When the (100) surface of ZrTiSi2 in Pmn21 (5.6 Å film) is calculated with PET-OMat-S (machine-learned potential), the γ_surf is 1.79 J m-2.
When delafossite PtCoO2 is calculated with PBEsol, the formation energy per atom is -0.94 eV atom⁻¹.